Crystal; Case; Method; Remark; d(Ir–O) [Å]; Minimum Ir–Ir bond length [Å]; Longest Ir–Ir bond [Å]; Length of the Ir-In bond to the adsorbed species [Å]
0.25 ML O(fcc)/Ir(111)-(2×2); "surface Ir atom (bonded to O and 9 Ir, and to In of the adsorbate; 1.2 Å below the adsorbate-free surface's top heavy atom; one of 3 alike) beside intact adsorbed InCl3, adsorbed at an areal density of 0.98/nm²"; r²SCAN+rVV10; partly dissociated, with a bond stretched by over 18%; 2.05; 2.63; 2.81; 2.89